Calculated properties

crystal & space group & theory & formation energy E$_{f}$ calculated with spin–orbit coupling (SOC) [eV per atom] & D(E$_{F}$) with spin-orbit interaction [per eV per atom] \\
\hline
Rb$_{2}$Pt$_{3}$CmS$_{6}$ & Fmmm & r2SCAN+rVV10 & -1.113 & 0.22 \\
Ra2PtCmO6 & Fm-3m & r2SCAN & -2.377 & 0.87 \\